## Si0.5Ge0.5(100)-(2×1), with one H on each dimer atom, then modified (added HCl: 1.6 per nm²), recoil ejection of SiH2 from the surface, kick along the outward normal to the group SiH2 as a whole, which has 1 Si-Si and 1 Si-Ge bonds to the surface and whose Si lies 1.87 Å below the highest atom, 1.22 nm² cell at 0 K, one trajectory after a recoil of 5.673 eV
r²SCAN molecular dynamics results
potential energy change ΔV at 8.95 fs along the trajectory: 0.86 eV
potential energy change ΔV at 19.46 fs along the trajectory: 2.47 eV
potential energy change ΔV at 33.43 fs along the trajectory: 3.87 eV
potential energy change ΔV at 52.35 fs along the trajectory: 4.66 eV
potential energy change ΔV at 85.35 fs along the trajectory: 4.91 eV
potential energy change ΔV at 131.55 fs along the trajectory: 4.97 eV

## bare Pt(111), one impact of a neutral 14.3 eV Xe atom, incident at 45° from the normal, on a line that passes 0.44 Å from Pt at the top and 1.89 Å from Pt at the top, slab at 0 K, depths below the host's highest atom, negative above it
r²SCAN molecular dynamics results
remark: one trajectory, not a mean
potential energy change ΔV at 91.1 fs along the trajectory: 6.63 eV
potential energy change ΔV at 95.2 fs along the trajectory: 6.99 eV
potential energy change ΔV at 142.1 fs along the trajectory: 4.59 eV
potential energy change ΔV at 165.1 fs along the trajectory: 4.43 eV
potential energy change ΔV at 188 fs along the trajectory: 4.80 eV
potential energy change ΔV at 233.9 fs along the trajectory: 4.25 eV

## bare W(100) surface, one impact of a neutral 15 eV He atom, 0° off-normal, 0 K slab, initial line of flight 1.87 Å from W in the top layer and 0.60 Å from W at z = 1.5 Å, depth z positive into the slab from the outermost host atom
r²SCAN molecular dynamics results
remark: one trajectory, not a mean
potential energy change ΔV at 15.4 fs along the trajectory: 11.39 eV
potential energy change ΔV at 18 fs along the trajectory: 6.54 eV
potential energy change ΔV at 24.5 fs along the trajectory: 6.59 eV
potential energy change ΔV at 30.6 fs along the trajectory: 2.84 eV
potential energy change ΔV at 38.5 fs along the trajectory: 0.60 eV
potential energy change ΔV at 43.5 fs along the trajectory: 0.50 eV

## HCl-modified Si(100) (0.8 HCl nm⁻² added to the bare p(2×2) buckled-dimer surface), recoil ejection of SiCl from the surface, COM kick to SiCl along the outward normal, E_recoil = 9.184 eV, 3 Si-Si bonds to slab, group's Si at depth 1.94 Å from topmost atom, A_cell = 1.18 nm², T = 0 K, one run
r²SCAN molecular dynamics results
potential energy change ΔV at 126.62 fs along the trajectory: 6.91 eV
potential energy change ΔV at 170.62 fs along the trajectory: 7.16 eV
potential energy change ΔV at 234.42 fs along the trajectory: 7.58 eV

## C(0001) (graphite), one impact of a neutral 5 eV Ar atom, incident axis tilted 45° from the surface normal, two top-layer C atoms 1.42 and 0.43 Å off axis, slab T = 0 K, depth from the top host atom (+ below, − above)
r²SCAN molecular dynamics results
remark: the total energy wasn't well conserved; one trajectory, not a mean
potential energy change ΔV at 1.3 fs along the trajectory: -0.03 eV
potential energy change ΔV at 15.6 fs along the trajectory: 0.13 eV
potential energy change ΔV at 28.6 fs along the trajectory: 0.81 eV
potential energy change ΔV at 44.2 fs along the trajectory: 1.74 eV
potential energy change ΔV at 62.4 fs along the trajectory: 1.80 eV
potential energy change ΔV at 80.6 fs along the trajectory: 1.52 eV

## initially bare TiN(100), then modified (N replaced by 2 O: 5.6 per nm²), recoil ejection of O from the surface, kick along the outward normal to the O atom, which has 2 O-Ti bonds to the surface and lies 0.02 Å below the highest atom, 0.71 nm² cell at 0 K, one trajectory after a recoil of 11.93 eV
r²SCAN molecular dynamics results
potential energy change ΔV at 43.87 fs along the trajectory: 7.46 eV
potential energy change ΔV at 53.8 fs along the trajectory: 7.69 eV
potential energy change ΔV at 64.36 fs along the trajectory: 7.90 eV

## rearranged form of amorphous SiO2 with F, one impact of a neutral 25 eV Cl atom, target at 0 K, bombarded at normal incidence, line of incidence 0.56 Å from F (1.4 Å below the surface) and 0.92 Å from Si (2.3 Å below), depth zero at the highest host atom, negative on the vacuum side
r²SCAN molecular dynamics results
remark: one trajectory, not a mean; a learned potential made the glass
potential energy change ΔV at 39.7 fs along the trajectory: 9.42 eV
potential energy change ΔV at 60.7 fs along the trajectory: 11.66 eV
potential energy change ΔV at 102.2 fs along the trajectory: 15.87 eV
potential energy change ΔV at 140.7 fs along the trajectory: 13.83 eV
potential energy change ΔV at 176.7 fs along the trajectory: 12.01 eV
potential energy change ΔV at 218.7 fs along the trajectory: 10.82 eV

## fluorinated monoclinic HfO2(001), with 7.6 bridging F per nm², recoil ejection of O from the surface, T = 0 K, cell area A = 1.06 nm², E_recoil = 12.16 eV, outward and ⊥ surface, O bound to 3 substrate Hf atoms, height −1.71 Å relative to the topmost atom, single trajectory
r²SCAN molecular dynamics results
potential energy change ΔV at 4.51 fs along the trajectory: 0.90 eV
potential energy change ΔV at 9.29 fs along the trajectory: 2.59 eV
potential energy change ΔV at 13.69 fs along the trajectory: 4.47 eV
potential energy change ΔV at 19.94 fs along the trajectory: 6.73 eV
potential energy change ΔV at 27.4 fs along the trajectory: 7.99 eV
potential energy change ΔV at 34.73 fs along the trajectory: 8.94 eV

## rearranged form of bare β-Si3N4(0001), recoil ejection of N from the surface, kick 25° from the outward normal at a random open azimuth to the N atom, which has 2 N-Si bonds to the surface and is outermost, 1.50 nm² cell at 0 K, one trajectory after a recoil of 9.981 eV
r²SCAN molecular dynamics results
potential energy change ΔV at 5.5 fs along the trajectory: 1.53 eV
potential energy change ΔV at 10.93 fs along the trajectory: 4.23 eV
potential energy change ΔV at 19.22 fs along the trajectory: 6.05 eV
potential energy change ΔV at 32.82 fs along the trajectory: 7.21 eV
potential energy change ΔV at 53.47 fs along the trajectory: 7.99 eV